Computed values

indium phosphide, (V_P + C_P) complex, net charge 0 e / r²SCAN (remark: such values missed their lab check, which had only other elements; one k-point can split like atoms by about 0.3 eV) / P 2p binding energy shift relative to defect-free bulk in the initial-state approximation (single atom 5.6 Å from the defect centre): 0.17 eV / P 2p binding energy shift relative to defect-free bulk in the initial-state approximation (single atom 6.2 Å from the defect centre): -0.08 eV